Computed values

We ran PBEsol on HSE06 geometries on interstitial Fe in wurtzite GaN in P63mc (charge +1, spin 3/2, about C3v symmetry, nucleus: Ga with 4 N at 1.94 to 1.97 Å, 4.06 Å from the atom with the most spin, mean of 3 alike) (remark: the isotropic part lacks core polarization) and found that its Fermi contact term for ⁶⁹Ga is 13.9 MHz and its axial hyperfine coupling constant b of ⁶⁹Ga (with A∥ = a + 2b) is 1.12 MHz.